When Al4W2Sc (No. 139) is calculated with WC, the E_f is -0.27 eV per atom.

We ran LDA on Ti3ZrC2S2 (No. 156) and found that its D(E) averaged from about 0.2 eV below to about 0.2 eV above E_F is 0.232 states/eV per atom.